With one-shot HSE06 on r2SCAN+rVV10 orbitals and geometries, we obtain for a free-standing θ-Al2O3(010) slab (C2/m) with 10 cation layers (hkl in the 11.8 × 2.9 × 5.6 Å cell setting, 3 HF/64 Å² adsorbed on each face) (remark: not checked against measurements; sensitive to the arrangement of H; the k-mesh can miss a band edge) an ionisation energy (mean of both faces) of 9.13 eV, an electron affinity (mean of both faces) of 2.86 eV and a calculated band gap (counting any surface states) of 6.27 eV. With ωB97X-D3(BJ), we obtain for the transition state for the gas-phase protolysis reaction Ti(OH)2Br2 + H2O → Ti(OH)3Br + HBr (on the singlet surface) a magnitude of the imaginary frequency of 655 cm-1 and a total Hirshfeld charge on the first reactant's atoms of -0.07 e. Calculations on one adsorbed Ti atom on a (110)-oriented W substrate compressed by 3% along both in-plane directions with r2SCAN+rVV10 yield a distance to the nearest W atom (at its lowest site) of 2.57 Å, a height above the clean surface's outermost atom (at its lowest site) of 2.04 Å, a Bader charge (at its lowest site) of 0.87 e and a magnitude of its Hirshfeld spin moment (at its lowest site) of 1.21 μB. Calculations on an ordered monolayer of the phosphonic acid C6H7O3P (R-PO(OH)2 → RPO3H* + ½ H2, R = phenyl) on bare Al(111) (4.84 molecules per nm², 2 per cell) with BEEF-vdW on rev-vdW-DF2 geometries (remark: not checked against measurements; a thicker slab binds a little more weakly) yield a reaction energy per molecule (from the uncoated surface and the gas, negative if favourable) of -2.26 eV.